With RPBE, we obtain for diffusion of the Mo<sub>Ni</sub>-V<sub>Ni</sub> complex in fcc Ni (path: the lowest for long-range travel) (remark: a rival form or path lies close; this method missed its lab check) a minimum eigenvalue of ΔP<sub>ij</sub> = P<sub>ij</sub>(saddle) − ⟨P<sub>ij</sub>(ground state)⟩, averaged over orientations, P being the elastic dipole tensor (positive for expansion) of -5.0 eV, an intermediate principal value of the saddle-point elastic dipole tensor relative to the orientation-averaged ground state (positive = expansive) of -1.2 eV and a ΔP<sub>max</sub>, largest principal elastic dipole of the transition state after subtracting the orientation-averaged ground-state dipole (positive for dilatation of the crystal) of 4.7 eV.

Calculations on interstitial fluorine (F<sub>i</sub>) diffusion in cubic ZnSe (path: the lowest for long-range travel, charge -1) with DFT (PBEsol) (remark: not checked against measurements) yield a minimum eigenvalue of ΔP<sub>ij</sub> = P<sub>ij</sub>(saddle) − ⟨P<sub>ij</sub>(ground state)⟩, averaged over orientations, P being the elastic dipole tensor (positive for expansion) of -3.8 eV, an intermediate principal value of the saddle-point elastic dipole tensor relative to the orientation-averaged ground state (positive = expansive) of -2.3 eV and a ΔP<sub>max</sub>, largest principal elastic dipole of the transition state after subtracting the orientation-averaged ground-state dipole (positive for dilatation of the crystal) of 4.0 eV.

Calculations on Ag migration by the interstitial mechanism in anatase TiO2 in I41/amd (path: the lowest for long-range travel, charge +2) with DFT (r2SCAN) (remark: the supercell may bias an open shell's anisotropy; not checked against measurements) yield a minimum eigenvalue of ΔP<sub>ij</sub> = P<sub>ij</sub>(saddle) − ⟨P<sub>ij</sub>(ground state)⟩, averaged over orientations, P being the elastic dipole tensor (positive for expansion) of -6.8 eV, an intermediate principal value of the saddle-point elastic dipole tensor relative to the orientation-averaged ground state (positive = expansive) of 6.1 eV and a ΔP<sub>max</sub>, largest principal elastic dipole of the transition state after subtracting the orientation-averaged ground-state dipole (positive for dilatation of the crystal) of 12.7 eV.

Calculations on vacancy-mediated vanadium diffusion on the silver sublattice in Ag in Fm-3m, no. 225 (path: the lowest for long-range travel) with DFT (PBEsol) (remark: a rival form or path lies close; this method missed its lab check) yield a minimum eigenvalue of ΔP<sub>ij</sub> = P<sub>ij</sub>(saddle) − ⟨P<sub>ij</sub>(ground state)⟩, averaged over orientations, P being the elastic dipole tensor (positive for expansion) of -1.0 eV, an intermediate principal value of the saddle-point elastic dipole tensor relative to the orientation-averaged ground state (positive = expansive) of 0.6 eV and a ΔP<sub>max</sub>, largest principal elastic dipole of the transition state after subtracting the orientation-averaged ground-state dipole (positive for dilatation of the crystal) of 6.1 eV.

Calculations on interstitial gold (Au<sub>i</sub>) diffusion in cubic Y<sub>2</sub>O<sub>3</sub> in Ia-3, no. 206 (path: the lowest for long-range travel, charge -1) with DFT (PBEsol) (remark: a rival form or path lies close; not checked against measurements) yield a minimum eigenvalue of ΔP<sub>ij</sub> = P<sub>ij</sub>(saddle) − ⟨P<sub>ij</sub>(ground state)⟩, averaged over orientations, P being the elastic dipole tensor (positive for expansion) of -8.6 eV, an intermediate principal value of the saddle-point elastic dipole tensor relative to the orientation-averaged ground state (positive = expansive) of -3.7 eV and a ΔP<sub>max</sub>, largest principal elastic dipole of the transition state after subtracting the orientation-averaged ground-state dipole (positive for dilatation of the crystal) of 4.9 eV.

With DFT (r2SCAN), we obtain for diffusion of the Hf<sub>Al</sub>-V<sub>Al</sub> complex in B3 AlAs (path: the lowest for long-range travel, charge -2) (remark: not checked against measurements) a minimum eigenvalue of ΔP<sub>ij</sub> = P<sub>ij</sub>(saddle) − ⟨P<sub>ij</sub>(ground state)⟩, averaged over orientations, P being the elastic dipole tensor (positive for expansion) of -2.8 eV, an intermediate principal value of the saddle-point elastic dipole tensor relative to the orientation-averaged ground state (positive = expansive) of 2.8 eV and a ΔP<sub>max</sub>, largest principal elastic dipole of the transition state after subtracting the orientation-averaged ground-state dipole (positive for dilatation of the crystal) of 6.6 eV.

Calculations on interstitial potassium (K<sub>i</sub>) diffusion in cuprite (Cu<sub>2</sub>O) (path: the lowest for long-range travel, charge +1) with DFT (r2SCAN) (remark: a rival form or path lies close; not checked against measurements) yield a minimum eigenvalue of ΔP<sub>ij</sub> = P<sub>ij</sub>(saddle) − ⟨P<sub>ij</sub>(ground state)⟩, averaged over orientations, P being the elastic dipole tensor (positive for expansion) of -12.4 eV, an intermediate principal value of the saddle-point elastic dipole tensor relative to the orientation-averaged ground state (positive = expansive) of -12.1 eV and a ΔP<sub>max</sub>, largest principal elastic dipole of the transition state after subtracting the orientation-averaged ground-state dipole (positive for dilatation of the crystal) of -4.4 eV.

With DFT (PBEsol), we obtain for interstitial bromine (Br<sub>i</sub>) diffusion in zincblende BN (path: the lowest for long-range travel, charge -1) (remark: a rival form or path lies close; not checked against measurements) a minimum eigenvalue of ΔP<sub>ij</sub> = P<sub>ij</sub>(saddle) − ⟨P<sub>ij</sub>(ground state)⟩, averaged over orientations, P being the elastic dipole tensor (positive for expansion) of -13.1 eV, an intermediate principal value of the saddle-point elastic dipole tensor relative to the orientation-averaged ground state (positive = expansive) of -7.0 eV and a ΔP<sub>max</sub>, largest principal elastic dipole of the transition state after subtracting the orientation-averaged ground-state dipole (positive for dilatation of the crystal) of 10.3 eV.

With DFT (PBEsol), we obtain for diffusion of the Ca<sub>In</sub>-V<sub>In</sub> complex in zincblende InP (path: the lowest for long-range travel, charge -4) (remark: the pair may not be bound; a rival form or path lies close; the same calculation in r2SCAN missed its lab check) a minimum eigenvalue of ΔP<sub>ij</sub> = P<sub>ij</sub>(saddle) − ⟨P<sub>ij</sub>(ground state)⟩, averaged over orientations, P being the elastic dipole tensor (positive for expansion) of -7.5 eV, an intermediate principal value of the saddle-point elastic dipole tensor relative to the orientation-averaged ground state (positive = expansive) of 0.3 eV and a ΔP<sub>max</sub>, largest principal elastic dipole of the transition state after subtracting the orientation-averaged ground-state dipole (positive for dilatation of the crystal) of 2.3 eV.

Calculations on interstitial nickel (Ni<sub>i</sub>) diffusion in fluorite CaF<sub>2</sub> (path: the lowest for long-range travel, charge +2) with DFT (r2SCAN) (remark: a rival form or path lies close; the supercell may bias an open shell's anisotropy; not checked against measurements) yield a minimum eigenvalue of ΔP<sub>ij</sub> = P<sub>ij</sub>(saddle) − ⟨P<sub>ij</sub>(ground state)⟩, averaged over orientations, P being the elastic dipole tensor (positive for expansion) of -0.1 eV, an intermediate principal value of the saddle-point elastic dipole tensor relative to the orientation-averaged ground state (positive = expansive) of 5.2 eV and a ΔP<sub>max</sub>, largest principal elastic dipole of the transition state after subtracting the orientation-averaged ground-state dipole (positive for dilatation of the crystal) of 15.8 eV.

Calculations on Pd migration by the interstitial mechanism in α-Al2O3 in R-3c (path: the lowest for long-range travel, charge +2) with DFT (PBEsol) (remark: a change of spin could lower the barrier; the supercell may bias an open shell's anisotropy; not checked against measurements) yield a minimum eigenvalue of ΔP<sub>ij</sub> = P<sub>ij</sub>(saddle) − ⟨P<sub>ij</sub>(ground state)⟩, averaged over orientations, P being the elastic dipole tensor (positive for expansion) of -2.6 eV, an intermediate principal value of the saddle-point elastic dipole tensor relative to the orientation-averaged ground state (positive = expansive) of 8.6 eV and a ΔP<sub>max</sub>, largest principal elastic dipole of the transition state after subtracting the orientation-averaged ground-state dipole (positive for dilatation of the crystal) of 11.7 eV.

With hybrid DFT (HSE06), we obtain for interstitial silicon (Si<sub>i</sub>) diffusion in ZB GaAs (path: the lowest for long-range travel, charge 0) (remark: a rival form or path lies close; the same calculation in r2SCAN missed its lab check) a minimum eigenvalue of ΔP<sub>ij</sub> = P<sub>ij</sub>(saddle) − ⟨P<sub>ij</sub>(ground state)⟩, averaged over orientations, P being the elastic dipole tensor (positive for expansion) of -3.1 eV, an intermediate principal value of the saddle-point elastic dipole tensor relative to the orientation-averaged ground state (positive = expansive) of -2.2 eV and a ΔP<sub>max</sub>, largest principal elastic dipole of the transition state after subtracting the orientation-averaged ground-state dipole (positive for dilatation of the crystal) of 2.0 eV.

Calculations on interstitial gold (Au<sub>i</sub>) diffusion in zincblende ZnS (path: the lowest for long-range travel, charge +1) with DFT (r2SCAN) (remark: not checked against measurements) yield a minimum eigenvalue of ΔP<sub>ij</sub> = P<sub>ij</sub>(saddle) − ⟨P<sub>ij</sub>(ground state)⟩, averaged over orientations, P being the elastic dipole tensor (positive for expansion) of -6.5 eV, an intermediate principal value of the saddle-point elastic dipole tensor relative to the orientation-averaged ground state (positive = expansive) of -3.3 eV and a ΔP<sub>max</sub>, largest principal elastic dipole of the transition state after subtracting the orientation-averaged ground-state dipole (positive for dilatation of the crystal) of 2.9 eV.

With DFT (PBEsol), we obtain for Pt migration by the interstitial mechanism in rutile SnO2 in P42/mnm (path: the lowest for long-range travel along one line, charge +2) (remark: not checked against measurements) a minimum eigenvalue of ΔP<sub>ij</sub> = P<sub>ij</sub>(saddle) − ⟨P<sub>ij</sub>(ground state)⟩, averaged over orientations, P being the elastic dipole tensor (positive for expansion) of -3.2 eV, an intermediate principal value of the saddle-point elastic dipole tensor relative to the orientation-averaged ground state (positive = expansive) of -0.4 eV and a ΔP<sub>max</sub>, largest principal elastic dipole of the transition state after subtracting the orientation-averaged ground-state dipole (positive for dilatation of the crystal) of -0.4 eV.

Calculations on Al migration by the interstitial mechanism in cubic BAs in F-43m (path: the lowest for long-range travel, charge +3) with hybrid DFT (HSE06) (remark: not checked against measurements) yield a minimum eigenvalue of ΔP<sub>ij</sub> = P<sub>ij</sub>(saddle) − ⟨P<sub>ij</sub>(ground state)⟩, averaged over orientations, P being the elastic dipole tensor (positive for expansion) of -2.2 eV, an intermediate principal value of the saddle-point elastic dipole tensor relative to the orientation-averaged ground state (positive = expansive) of 6.8 eV and a ΔP<sub>max</sub>, largest principal elastic dipole of the transition state after subtracting the orientation-averaged ground-state dipole (positive for dilatation of the crystal) of 6.8 eV.

With DFT (r2SCAN), we obtain for interstitial germanium (Ge<sub>i</sub>) diffusion in zircon-type ZrSiO<sub>4</sub> (path: the lowest for long-range travel along one line, charge 0) (remark: a rival form or path lies close; not checked against measurements) a minimum eigenvalue of ΔP<sub>ij</sub> = P<sub>ij</sub>(saddle) − ⟨P<sub>ij</sub>(ground state)⟩, averaged over orientations, P being the elastic dipole tensor (positive for expansion) of -4.2 eV, an intermediate principal value of the saddle-point elastic dipole tensor relative to the orientation-averaged ground state (positive = expansive) of 1.5 eV and a ΔP<sub>max</sub>, largest principal elastic dipole of the transition state after subtracting the orientation-averaged ground-state dipole (positive for dilatation of the crystal) of 4.2 eV.

Calculations on Pd migration by the interstitial mechanism in α-quartz GeO2 in P3121 (path: the lowest for long-range travel along one line, charge +2) with hybrid DFT (HSE06) (remark: a rival form or path lies close; not checked against measurements) yield a minimum eigenvalue of ΔP<sub>ij</sub> = P<sub>ij</sub>(saddle) − ⟨P<sub>ij</sub>(ground state)⟩, averaged over orientations, P being the elastic dipole tensor (positive for expansion) of -1.2 eV, an intermediate principal value of the saddle-point elastic dipole tensor relative to the orientation-averaged ground state (positive = expansive) of 0.1 eV and a ΔP<sub>max</sub>, largest principal elastic dipole of the transition state after subtracting the orientation-averaged ground-state dipole (positive for dilatation of the crystal) of 5.0 eV.

Calculations on interstitial platinum (Pt<sub>i</sub>) diffusion in periclase (MgO) (path: the lowest for long-range travel, charge 0) with hybrid DFT (HSE06) (remark: not checked against measurements) yield a minimum eigenvalue of ΔP<sub>ij</sub> = P<sub>ij</sub>(saddle) − ⟨P<sub>ij</sub>(ground state)⟩, averaged over orientations, P being the elastic dipole tensor (positive for expansion) of -5.2 eV, an intermediate principal value of the saddle-point elastic dipole tensor relative to the orientation-averaged ground state (positive = expansive) of 0.3 eV and a ΔP<sub>max</sub>, largest principal elastic dipole of the transition state after subtracting the orientation-averaged ground-state dipole (positive for dilatation of the crystal) of 5.7 eV.

Calculations on Zn migration by the interstitial mechanism in Si2N2O in Cmc21 (path: the lowest for long-range travel along one line, charge +2) with hybrid DFT (HSE06) (remark: not checked against measurements) yield a minimum eigenvalue of ΔP<sub>ij</sub> = P<sub>ij</sub>(saddle) − ⟨P<sub>ij</sub>(ground state)⟩, averaged over orientations, P being the elastic dipole tensor (positive for expansion) of 3.9 eV, an intermediate principal value of the saddle-point elastic dipole tensor relative to the orientation-averaged ground state (positive = expansive) of 9.0 eV and a ΔP<sub>max</sub>, largest principal elastic dipole of the transition state after subtracting the orientation-averaged ground-state dipole (positive for dilatation of the crystal) of 15.2 eV.

With DFT (r2SCAN), we obtain for interstitial cobalt (Co<sub>i</sub>) diffusion in zincblende SiC (path: the lowest for long-range travel, charge +1) (remark: not checked against measurements) a minimum eigenvalue of ΔP<sub>ij</sub> = P<sub>ij</sub>(saddle) − ⟨P<sub>ij</sub>(ground state)⟩, averaged over orientations, P being the elastic dipole tensor (positive for expansion) of -5.1 eV, an intermediate principal value of the saddle-point elastic dipole tensor relative to the orientation-averaged ground state (positive = expansive) of 4.8 eV and a ΔP<sub>max</sub>, largest principal elastic dipole of the transition state after subtracting the orientation-averaged ground-state dipole (positive for dilatation of the crystal) of 16.3 eV.

With RPBE, we obtain for diffusion of the Mo<sub>Au</sub>-V<sub>Au</sub> complex in face-centered cubic Au (path: the lowest for long-range travel) (remark: the same calculation in PBEsol missed its lab check) a minimum eigenvalue of ΔP<sub>ij</sub> = P<sub>ij</sub>(saddle) − ⟨P<sub>ij</sub>(ground state)⟩, averaged over orientations, P being the elastic dipole tensor (positive for expansion) of 1.1 eV, an intermediate principal value of the saddle-point elastic dipole tensor relative to the orientation-averaged ground state (positive = expansive) of 2.1 eV and a ΔP<sub>max</sub>, largest principal elastic dipole of the transition state after subtracting the orientation-averaged ground-state dipole (positive for dilatation of the crystal) of 7.4 eV.

Calculations on diffusion of the Ga<sub>Be</sub>-V<sub>Be</sub> complex in wurtzite BeO in P6<sub>3</sub>mc, no. 186 (path: the lowest for long-range travel within one plane, charge -1) with DFT (PBEsol) (remark: a rival form or path lies close; not checked against measurements) yield a minimum eigenvalue of ΔP<sub>ij</sub> = P<sub>ij</sub>(saddle) − ⟨P<sub>ij</sub>(ground state)⟩, averaged over orientations, P being the elastic dipole tensor (positive for expansion) of -1.9 eV, an intermediate principal value of the saddle-point elastic dipole tensor relative to the orientation-averaged ground state (positive = expansive) of 0.3 eV and a ΔP<sub>max</sub>, largest principal elastic dipole of the transition state after subtracting the orientation-averaged ground-state dipole (positive for dilatation of the crystal) of 11.3 eV.

Calculations on interstitial calcium (Ca<sub>i</sub>) diffusion in CuAu-I ordered In<sub>0.5</sub>Ga<sub>0.5</sub>As (an ordered alloy, path: the lowest for long-range travel within one plane, charge +2) with DFT (r2SCAN) (remark: a rival form or path lies close; not checked against measurements) yield a minimum eigenvalue of ΔP<sub>ij</sub> = P<sub>ij</sub>(saddle) − ⟨P<sub>ij</sub>(ground state)⟩, averaged over orientations, P being the elastic dipole tensor (positive for expansion) of -4.6 eV, an intermediate principal value of the saddle-point elastic dipole tensor relative to the orientation-averaged ground state (positive = expansive) of 5.4 eV and a ΔP<sub>max</sub>, largest principal elastic dipole of the transition state after subtracting the orientation-averaged ground-state dipole (positive for dilatation of the crystal) of 7.2 eV.

With hybrid DFT (HSE06), we obtain for interstitial zinc (Zn<sub>i</sub>) diffusion in 3C-GaP (path: the lowest for long-range travel, charge +2) (remark: not checked against measurements) a minimum eigenvalue of ΔP<sub>ij</sub> = P<sub>ij</sub>(saddle) − ⟨P<sub>ij</sub>(ground state)⟩, averaged over orientations, P being the elastic dipole tensor (positive for expansion) of -1.8 eV, an intermediate principal value of the saddle-point elastic dipole tensor relative to the orientation-averaged ground state (positive = expansive) of 0.9 eV and a ΔP<sub>max</sub>, largest principal elastic dipole of the transition state after subtracting the orientation-averaged ground-state dipole (positive for dilatation of the crystal) of 0.9 eV.